Computed values

BiAuSrBa (space group F4̄3m) | r2SCAN and r2SCAN+rVV10 | static dielectric constant 30